| Compound | Symmetry | Method | Magnetic moment [μB/atom] |
|---|---|---|---|
| orthorhombic Ag1 Ba1 Ge1 | No. 71 | GGA-PBE | 0.00 |
| monoclinic Lu1 Pt1 Y2 | No. 14 | r²SCAN | 0.10 |
| orthorhombic Ca2 Pb1 | No. 62 | rev-vdW-DF2 | 0.00 |
| trigonal P2 Ru3 | No. 164 | r²SCAN | 0.00 |